Simulation summary

When PdRb<sub>2</sub>H<sub>2</sub> (space group I4/mmm, tetragonal) is calculated with TM, the cell volume per atom is 23 Å³ per atom. We ran DFT (r2SCAN) on IrPrSi (space group P4/nmm, tetragonal) (remark: doubtful: it relaxed to a cell whose proportions differ from the given one's by over 8%; 4f levels left out; 4f moments left out) and found that its largest atomic spin magnetic moment is 0.000 μB. We ran r²SCAN+rVV10 on WAg<sub>2</sub>Te<sub>4</sub> (space group I-42m, tetragonal) (remark: without LO-TO splitting) and found that its highest-frequency Γ mode without LO–TO splitting is 230 cm-1. We ran DFT (r2SCAN) on Ga<sub>5</sub>InP<sub>3</sub>Sb<sub>3</sub> (space group P3m1, trigonal) (with the lattice vectors of InAl<sub>5</sub>P<sub>3</sub>Sb<sub>3</sub>) (remark: without LO-TO splitting) and found that its highest-frequency Γ mode without LO–TO splitting is 350 cm-1. We ran DFT (r2SCAN) on NbSiAs (space group P4/nmm, tetragonal) (with the lattice vectors of NbSiSb) (remark: without LO-TO splitting) and found that its highest-frequency Γ mode without LO–TO splitting is 330 cm-1. We ran PBEsol+SOC on AlCo<sub>2</sub>La<sub>2</sub>Si (space group P4mm, tetragonal) and found that its average DOS within approximately ±0.2 eV of the Fermi level is 0.693 states/eV per atom. We ran HISS on NiRu<sub>2</sub> (space group P-3m1, trigonal) ((0001) in-plane biaxial strain of +2.4%, no out-of-plane cell relaxation) and found that its average DOS within approximately ±0.2 eV of the Fermi level is 0.913 states/eV per atom and its ⟨v<sub>F</sub>⟩ is 5.238 10⁵ m/s. When ordered In<sub>0.8</sub>Ga<sub>0.2</sub>P<sub>0.8</sub>Sb<sub>0.2</sub> (space group Imm2, orthorhombic) (at a pressure of 6 GPa) is calculated with GFN1-xTB (tight binding), the lowest zone-center optical phonon frequency (negative if imaginary) is -47.16 cm-1.